HSE06 (relaxed in HSE06) gives V_O defect in amorphous InGaZnO4 generated with a cooling rate of 270 K/ps (Fermi level at the conduction band minimum, against ½O2) (remark: a learned potential made the glass; not checked against measurements; some of its traps are shallow in r2SCAN, and may ionise in a larger cell) a standard deviation of the defect formation energy across sites (q = 0) of 0.45 eV.